Calculated properties

Formula; System; Theory; Remark; Quadrupole coupling C_Q of ⁷¹Ga [MHz]
indium gallium oxide (amorphous, 1 In per 5 Ga); "Ga atom (bonded to 4 O; 3.05 Å from the defect) at an O vacancy (charge 0; the missing O was bonded to 4 Ga; nearest metals Ga at 1.9 Å, Ga at 1.9 Å, Ga at 2.4 Å, Ga at 2.8 Å and Ga at 3.1 Å)"; HSE06 on r2SCAN geometries; "such values missed their lab check; a learned potential made the glass; includes a lasting rearrangement of the glass"; 16.7
gallium zinc oxide (amorphous, 2 Ga per 1 Zn); "Ga atom (bonded to 4 O; 2.34 Å from the defect) at an O vacancy (charge +2; the missing O was bonded to 2 Ga and 2 Zn; nearest metals Ga at 2.1 Å, Ga at 2.3 Å, Zn at 2.4 Å, Zn at 2.7 Å and Ga at 3.6 Å)"; HSE06 on r2SCAN geometries; "such values missed their lab check; a learned potential made the glass"; -40.7
indium gallium oxide (amorphous, 1 In per 1 Ga); "Ga atom (bonded to 4 O; 2.28 Å from the defect) at interstitial H (charge -1; as a hydroxyl; nearest metals Ga at 2.3 Å, Ga at 2.5 Å, In at 2.5 Å, In at 3.2 Å and In at 3.2 Å)"; HSE06 on r2SCAN geometries; "such values missed their lab check; a learned potential made the glass; metals trap two of the electrons, and in HSE06 such forms are almost never as stable as charge +1; includes a lasting rearrangement of the glass"; 14.8
gallium zinc oxide (amorphous, 5 Ga per 1 Zn); "Ga atom (bonded to 4 O; 2.85 Å from the defect) at an O vacancy holding one H (charge +1; as H on metal; the missing O was bonded to 3 Ga; nearest metals Ga at 1.8 Å, Ga at 2.1 Å, Ga at 2.9 Å, Ga at 3.1 Å and Ga at 3.7 Å)"; LAK on r2SCAN geometries; "such values missed their lab check; a learned potential made the glass; includes a lasting rearrangement of the glass"; -28.8
amorphous Ga2O3; "Ga atom (bonded to 5 O; 3.21 Å from the defect) at an O vacancy holding one H (charge +1; as H on metal; the missing O was bonded to 3 Ga; nearest metals Ga at 1.8 Å, Ga at 2.1 Å, Ga at 2.4 Å, Ga at 3.2 Å and Ga at 3.5 Å)"; LAK on r2SCAN geometries; "such values missed their lab check; a learned potential made the glass"; -15.3
amorphous In-Ga oxide (In:Ga = 1:2); "Ga atom (bonded to 4 O; 3.52 Å from the defect) at an O vacancy (charge 0; the missing O was bonded to 1 In and 2 Ga; nearest metals Ga at 1.2 Å, In at 2.2 Å, Ga at 2.6 Å, Ga at 2.8 Å and Ga at 3.5 Å)"; HSE06 on r2SCAN geometries; "such values missed their lab check; a learned potential made the glass"; 28.3
amorphous InGaZnO_x (In/Ga/Zn molar ratio 1/4/1); "Ga atom (bonded to 4 O; to 5 O without the defect; 2.38 Å from the defect) at an O vacancy (charge +2; the missing O was bonded to 2 Ga and 1 Zn; nearest metals Ga at 1.6 Å, Ga at 2.4 Å, Zn at 2.7 Å, Ga at 3.0 Å and Ga at 3.5 Å)"; HSE06 on r2SCAN geometries; "such values missed their lab check; a learned potential made the glass; includes a lasting rearrangement of the glass"; -11.8
amorphous InGaZnO_x (In/Ga/Zn molar ratio 2/3/1); "Ga atom (bonded to 4 O; 2.71 Å from the defect) at interstitial H (charge -1; as a hydroxyl; nearest metals Ga at 2.3 Å, Ga at 2.3 Å, Ga at 2.7 Å, In at 2.8 Å and In at 2.9 Å)"; HSE06 on r2SCAN geometries; "such values missed their lab check; a learned potential made the glass; metals trap two of the electrons, and in HSE06 such forms are almost never as stable as charge +1; the sign means little, as η is near 1"; -12.8
amorphous InGaZnO_x (In/Ga/Zn molar ratio 3/2/1); Ga atom (bonded to 4 O at 1.82 to 1.89 Å) (the lower in coupling of 2 such), defect-free quenched configuration #5; r2SCAN with semicore states; "such values missed their lab check; a learned potential made the glass"; -22.3
gallium zinc oxide (amorphous, 1 Ga per 1 Zn); "Ga atom (bonded to 4 O; 3.42 Å from the defect) at an O vacancy holding one H (charge -1; as H on metal; the missing O was bonded to 1 Ga and 2 Zn; nearest metals Zn at 1.5 Å, Zn at 2.1 Å, Ga at 2.7 Å, Ga at 2.9 Å and Ga at 3.4 Å)"; HSE06 on r2SCAN geometries; "such values missed their lab check; a learned potential made the glass; metals trap two of the electrons"; 9.4